| compound | method | remark | result |
|---|---|---|---|
| tetragonal CdSnAs2(110) covered by zinc-blende AlSb(110) | r2SCAN+rVV10 | not checked against measurements | VBM of AlSb relative to CdSnAs2 0.23 eV; CBM of AlSb relative to CdSnAs2 1.48 eV |
| hexagonal AgCoO2(10-10) covered by 2H-AgAlO2(10-10) | r2SCAN+rVV10 with HSE06 band edges | - | VBM of AgAlO2 relative to AgCoO2 0.01 eV; CBM of AgAlO2 relative to AgCoO2 0.09 eV |